First-principles data

With PBE0-D3(BJ), we obtain for the gas-phase reaction BH2OCH(CH2N(CH3)2)(CH3) → CH3N(CH3)CH2CHCH2 + BH2OH an imaginary-mode wavenumber at the first-order saddle point, sign dropped of 1528 cm^-1, a d(C–H) at the transition state for the bond being cleaved of 1.60 Å, a d(C–O) at the transition state for the bond being cleaved of 1.616 Å and an O-H bond length in the transition state (forming bond) of 1.132 Å. Calculations on Pca2₁ Hf0.5Zr0.5O2 with 6.25% Ga on cation sites, compensated by vacancies on 1.56% of O sites (one Hf15Zr15Ga2O63 quasi-random supercell as a single-domain (111) film, equibiaxial strain of +2%, Voigt axes set with 1 on the long axis and 3 on the polarization vector counted from the fluorite structure) with r2SCAN (remark: not checked against measurements) yield a stiffness matrix element C44 of 71 GPa, a stiffness matrix element C55 of -84 GPa and a stiffness matrix element C66 of 79 GPa. With RPBE//r²SCAN+rVV10, we obtain for the reaction InCH3(g) → InCH3* (adsorption of a growth species) on AlN(0001)-(2×2)-Al_ad, clean surface (1.00 nm² surface cell) (remark: not checked against measurements) an E_ads (negative for exothermic adsorption) of -1.75 eV. With PBEsol ΔSCF on r²SCAN+rVV10 geometries, we obtain for a C atom (in C7H11NZr; bonded to H, 2 C and Zr; one of 5 alike) of the adsorbed product of the step O-Zr(C5H5)(NMe2)2* + H → O-Zr(C5H5)(NMe2)* + HNMe2 (earlier: ZrCp(NMe2)3 binds at O-H and loses NMe2 as HNMe2) on α-cristobalite SiO2 (101) with silanol number αOH = 4.9 nm⁻² (single silanols) (adsorption density 0.61 nm⁻²) (remark: its lab check passed, but had no case like this; the product may have lower forms) an EB(C 1s) (adsorbate-free surface E_vac = 0, calibrated to one experimental line) of 289.71 eV.